Compound & Space group & Method & Result \\
\hline
Ga$_{2}$V$_{4}$C & Fd$\bar{3}$m, no. 227 & r2SCAN & NN V–C separation 2.12 angstrom; NN V–Ga separation 2.48 angstrom \\
PdRhO3 & Cmmm & r2SCAN & NN Pd–O separation 1.93 angstrom; NN Rh–O separation 1.96 angstrom \\
Rh$_{3}$Ti$_{2}$Hf$_{3}$ & Immm, no. 71 & r2SCAN & NN Hf–Rh separation 2.77 angstrom; first-neighbor distance r(Ti–Ti) 2.78 angstrom \\
BiSrK & Pnma, no. 62 & r²SCAN+rVV10 & NN Sr–Bi separation 3.34 angstrom; NN K–Bi separation 3.65 angstrom \\
ZrPd2Zn3 & P6/mmm & r2SCAN & first-neighbor distance r(Zn–Zn) 2.52 angstrom; NN Pd–Zn separation 2.60 angstrom; NN Zr–Pd separation 2.91 angstrom \\
Cu$_{5}$LaSi$_{3}$ & Cmcm, no. 63 & r2SCAN & NN Cu–Si separation 2.31 angstrom; NN La–Si separation 3.18 angstrom \\
CaRh4As2 & P42/mnm & r2SCAN & NN Rh–As separation 2.48 angstrom; NN Ca–As separation 2.94 angstrom \\
Mn$_{4}$ZrYGe$_{4}$ & P4/mmm, no. 123 & r2SCAN & first-neighbor distance r(Ge–Ge) 2.42 angstrom; NN Mn–Ge separation 2.48 angstrom; NN Zr–Ge separation 3.05 angstrom; NN Y–Ge separation 3.08 angstrom \\
AgCu$_{7}$ & I4/mmm, no. 139 & r2SCAN & first-neighbor distance r(Cu–Cu) 2.52 angstrom; NN Cu–Ag separation 2.59 angstrom \\
SnMgCa$_{3}$ & Cmcm, no. 63 & r2SCAN & NN Mg–Sn separation 3.00 angstrom; NN Ca–Sn separation 3.14 angstrom \\
BaMgSn3 & I-4m2 & r2SCAN & NN Mg–Sn separation 3.00 angstrom; first-neighbor distance r(Sn–Sn) 3.00 angstrom; NN Ba–Sn separation 3.79 angstrom \\
Hf6FeSb2 & P-62m & r2SCAN & NN Hf–Fe separation 2.58 angstrom; NN Hf–Sb separation 2.97 angstrom \\
MgLa$_{2}$S$_{4}$ & Pnma, no. 62 & r²SCAN+rVV10 & NN Mg–S separation 2.40 angstrom; NN La–S separation 2.86 angstrom \\
Zr$_{4}$C$_{2}$AsS & P$\bar{6}$m2, no. 187 & r2SCAN & NN Zr–C separation 2.34 angstrom; NN Zr–S separation 2.70 angstrom; NN Zr–As separation 2.75 angstrom \\
GaRh$_{3}$ & I4/mmm, no. 139 & r2SCAN & NN Rh–Ga separation 2.67 angstrom; first-neighbor distance r(Rh–Rh) 2.67 angstrom \\
Tl(NO3)2 & P1 & r2SCAN & NN N–O separation 1.21 angstrom; NN Tl–O separation 2.26 angstrom \\
Ni$_{5}$Y$_{2}$B$_{4}$ & C2/m, no. 12 & r2SCAN & first-neighbor distance r(B–B) 1.68 angstrom; NN Ni–B separation 2.00 angstrom; NN Y–B separation 2.80 angstrom \\
Ti$_{4}$Y$_{3}$LaO$_{12}$ & Pm, no. 6 & r²SCAN+U & NN Ti–O separation 2.02 angstrom; NN Y–O separation 2.24 angstrom; NN La–O separation 2.37 angstrom \\
ScTiSnN & P63mc & r2SCAN & NN Ti–N separation 2.14 angstrom; NN Sc–N separation 2.20 angstrom; NN Ti–Sn separation 2.94 angstrom \\
Ba6Au5P & Immm & r2SCAN & NN Ba–P separation 3.36 angstrom; NN Ba–Au separation 3.41 angstrom \\
Pt$_{8}$PdCa$_{3}$ & R$\bar{3}$m, no. 166 & r2SCAN & first-neighbor distance r(Pt–Pt) 2.67 angstrom; NN Pd–Pt separation 2.68 angstrom; NN Ca–Pt separation 3.07 angstrom \\
Cs2AgEuCl6 & Fm-3m & r²SCAN+rVV10 & NN Ag–Cl separation 2.65 angstrom; NN Eu–Cl separation 2.69 angstrom; NN Cs–Cl separation 3.78 angstrom \\
HfNi3Ga2 & P63/mmc & r2SCAN & NN Ni–Ga separation 2.40 angstrom; NN Hf–Ni separation 2.67 angstrom \\
GaBa$_{2}$Ge$_{3}$ & Fmmm, no. 69 & r2SCAN & NN Ga–Ge separation 2.48 angstrom; NN Ba–Ge separation 3.52 angstrom \\